crystal  case  theory  remark  mean ICOHP for H-Nb pairs where the added H binds to 3 Nb [eV]  avg. H-Nb bond order from ICOBI, added H on 3 Nb
initially bare Nb(110), after adsorbing 9.8 H per nm²  0.92 nm² cell  r2SCAN+rVV10  from a provisional projection  -1.67  0.25